DFT results

DFT (r2SCAN) gives La₆N₃SeS₂ (space group C2/m, no. 12) a wavelength (dip in reflectance) of 610 nm and a reflectance (dip in reflectance) of 6 %.
DFT (r2SCAN) predicts that Al₃GaCu₄La₂ (space group P4̄m2, no. 115) has a wavelength (dip in reflectance) of 470 nm and a reflectance (dip in reflectance) of 48 %.
DFT (r2SCAN) gives InPt₂ScSr (space group I4̄m2, no. 119) a wavelength (dip in reflectance) of 500 nm and a reflectance (dip in reflectance) of 35 %.
DFT (r2SCAN) gives AlCr₄Ti (space group F4̄3m, no. 216) a wavelength (dip in reflectance) of 430 nm and a reflectance (dip in reflectance) of 55 %.
DFT (r2SCAN) predicts that Pd₂Hf (space group Cmcm, no. 63) has a wavelength (dip in reflectance) of 440 nm and a reflectance (dip in reflectance) of 43 %.
DFT (r2SCAN) predicts that zinc monoarsenide (space group Imm2, no. 44) has a wavelength (dip in reflectance) of 450 nm and a reflectance (dip in reflectance) of 33 %.
DFT (r2SCAN) gives Cu₄La (space group I4/mmm, no. 139) a wavelength (dip in reflectance) of 460 nm and a reflectance (dip in reflectance) of 51 %.
r²SCAN+rVV10 predicts that Y₂LaCaSb₄ (space group P2/m, no. 10) has a wavelength (dip in reflectance) of 460 nm and a reflectance (dip in reflectance) of 28 %.